the gas-phase ligand exchange RuCl2(CO)3 + Si2H6 → RuHCl(CO)3 + SiH3SiH2Cl was studied in r2SCAN-D4//ωB97X-D3(BJ) (remark: not checked against measurements), where its reaction enthalpy at 298 K equals -60.0 kJ/mol.